r2SCAN predicts that Ti2WOs in #225 has a magnetization M of 0.00 Bohr magnetons per atom. r2SCAN predicts that Ti4CP3 in #164 (spin-orbit: if heavy) has a logarithmic average phonon frequency ω_log of 32.8 meV and a λ_ep⟨(ħω)²⟩ in r²SCAN, including any correction for spin–orbit coupling of 412 meV².